the gas-phase addition MoOF4 + BCl3 → Mo(BCl2O)ClF4; ωB97X-D3(BJ); Hirshfeld charge on the Mo in the product: 1.06 e; Hirshfeld charge on the B in the product: 0.24 e
insertion reaction MoCl4 + SiCl2 → Mo(SiCl3)Cl3 in the gas phase; ωB97X-D3(BJ); Hirshfeld charge on the Mo in the product: 0.49 e; Hirshfeld charge on the Si in the product: 0.18 e